Calculations on SrGeSe₂ (space group #14) with DD-r2SCANH with spin-orbit coupling yield a computed band gap of 2.31 eV.
Calculations on the (110) face of TiSn₂O₆ (space group #136) with DFT (r2SCAN) yield an adsorption energy of whole H2 in r2SCAN of -0.17 eV.
Calculations on GdPt₅Sb (space group #148) with DFT (r2SCAN) yield a density of 16.23 g/cm³, an energy above competing phases of 3 meV/atom, a cohesive energy of 5.72 eV/atom and a states at Fermi level of 0.41 per eV per atom.
Calculations on Zr₃Ga₅ (space group #63) with DFT (r2SCAN) yield a bulk modulus of 120 GPa.
With DFT (PBEsol), we obtain for ZrB (zirconium monoboride) (space group #63) a net magnetic moment of 0.00 μB per atom.
With a hydrogen-like model (on r2SCAN+rVV10's band mass), we obtain for As on Te's site in CuGaTeSe (space group I212121) (remark: a hydrogen-like estimate) a defect's acceptor level, above the valence-band top of 0.03 eV and a defect's deepest level, from the nearer band edge of 0.03 eV.
Calculations on Te₂O₅ (tellurium pentoxide) (space group #4) with the study of doping limits (r2SCAN+rVV10, against HSE06's band edges) yield a n-type doping limit below the conduction-band bottom of 0.069 eV and a p-type doping limit above the valence-band top of 0.92 eV.
Calculations on ordered IrSb₀.₁₂₅As₂.₈₇₅ (space group #6) with DFT (r2SCAN) yield a density of 8.98 g/cm³, an energy above competing phases of 11 meV/atom and a cohesive energy of 4.40 eV/atom.
With DFT (r2SCAN), we obtain for the (201) face of ordered BeCd₀.₈₇₅Zn₀.₁₂₅Sn₂P₄ (space group #81) (remark: may be polar) a surface energy of 0.91 J/m².
Calculations on a v_N× center in Li₂SnN₂ (space group #164) (at the N-rich extreme) with DFT (r2SCAN) yield a formation energy of 3.40 eV.
With r2SCAN+rVV10, we obtain for BaTl₈ (space group #139) a bulk modulus of 36 GPa.
Calculations on Ag₃SeF₂ (space group #71) with r2SCAN+rVV10 yield a formation energy of -0.85 eV per atom.